{"compound": "(Be, Ge)-codoped w-GaN with Be on 12.5% and Ge on 12.5% of cation sites", "system": "fully relaxed, single Ga36Be6Ge6N48 SQS, single domain", "method": "r2SCAN meta-GGA", "remark": "not checked against measurements", "piezoelectric coefficient e33 [C/m2]": 0.55, "piezoelectric coefficient e31 [C/m2]": -0.33, "piezoelectric coefficient e15 [C/m2]": -0.22, "effective piezoelectric stress coefficient e31,f of a clamped film [C/m2]": -0.46}
{"compound": "polar orthorhombic (Pca21) HfO2 with Lu on 6.25% of the cation sites and compensating vacancies on 1.56% of the O sites", "system": "(001) film at -2% biaxial strain, one quasi-random Hf30Lu2O63 cell, single domain, axis 1 the long one and 3 along the polarization as counted from fluorite", "method": "r2SCAN meta-GGA", "remark": "not checked against measurements", "piezoelectric coefficient e33 [C/m2]": -0.59, "piezoelectric coefficient e31 [C/m2]": -0.80, "piezoelectric coefficient e32 [C/m2]": -1.34, "piezoelectric coefficient e15 [C/m2]": -0.02, "piezoelectric coefficient e24 [C/m2]": 0.74}
{"compound": "wurtzite AlN with Mg on 25% of the cation sites and Zr on 25% of the cation sites, with the dopants confined to every second basal plane", "system": "stress-free, Al24Mg12Zr12N48 cell, single domain", "method": "DFT-LDA", "remark": "not checked against measurements", "piezoelectric coefficient e33 [C/m2]": 2.38, "piezoelectric coefficient e31 [C/m2]": -0.58, "piezoelectric coefficient e15 [C/m2]": -0.44, "effective piezoelectric stress coefficient e31,f of a clamped film [C/m2]": -2.21}
{"compound": "wurtzite-phase AlN in which 25% of the cations are replaced by magnesium and 25% by hafnium, with the substituents filling neighboring basal cation layers one by one", "system": "σ = 0, Al24Mg12Hf12N48 supercell, monodomain", "method": "HSE06 hybrid DFT", "remark": "not checked against measurements", "piezoelectric coefficient e33 [C/m2]": 1.51, "piezoelectric coefficient e31 [C/m2]": -0.50, "piezoelectric coefficient e15 [C/m2]": -0.40, "effective piezoelectric stress coefficient e31,f of a clamped film [C/m2]": -1.25}
{"compound": "w-ZnO with 4.17% Ce and 4.17% compensating vacancies on the cation sublattice", "system": "fully relaxed, single Zn44Ce2O48 SQS, single domain", "method": "r²SCAN+rVV10", "remark": "not checked against measurements", "piezoelectric coefficient e33 [C/m2]": 1.16, "piezoelectric coefficient e31 [C/m2]": -0.69, "piezoelectric coefficient e15 [C/m2]": -0.54, "effective piezoelectric stress coefficient e31,f of a clamped film [C/m2]": -1.27}
{"compound": "polar orthorhombic (Pca21) Hf0.25Zr0.75O2 with Ti on 3.12% of the cation sites", "system": "stress-free, one quasi-random Zr24Hf7TiO64 cell, single domain, axis 1 the long one and 3 along the polarization as counted from fluorite", "method": "r²SCAN+rVV10", "remark": "not checked against measurements", "piezoelectric coefficient e33 [C/m2]": -1.76, "piezoelectric coefficient e31 [C/m2]": -2.09, "piezoelectric coefficient e32 [C/m2]": -2.03, "piezoelectric coefficient e15 [C/m2]": -0.35, "piezoelectric coefficient e24 [C/m2]": 0.70}
{"compound": "polar o-Hf0.5Zr0.5O2 co-doped on the cation sublattice with Sr (3.12%) and Ta (6.25%)", "system": "stress-free, one Zr15Hf14Ta2SrO64 SQS, monodomain, 1 = long axis, 3 = polarization direction with fluorite as the nonpolar reference", "method": "r²SCAN+rVV10", "remark": "not checked against measurements", "piezoelectric coefficient e33 [C/m2]": -1.51, "piezoelectric coefficient e31 [C/m2]": -1.73, "piezoelectric coefficient e32 [C/m2]": -1.65, "piezoelectric coefficient e15 [C/m2]": -0.22, "piezoelectric coefficient e24 [C/m2]": 0.75}
{"compound": "polar o-HfO2 co-doped on the cation sublattice with Sr (3.12%) and W (3.12%)", "system": "stress-free, one Hf30SrWO64 SQS, monodomain, 1 = long axis, 3 = polarization direction with fluorite as the nonpolar reference", "method": "DFT (PBEsol)", "remark": "not checked against measurements", "piezoelectric coefficient e33 [C/m2]": -1.42, "piezoelectric coefficient e31 [C/m2]": -1.97, "piezoelectric coefficient e32 [C/m2]": -1.47, "piezoelectric coefficient e15 [C/m2]": -0.26, "piezoelectric coefficient e24 [C/m2]": 0.70}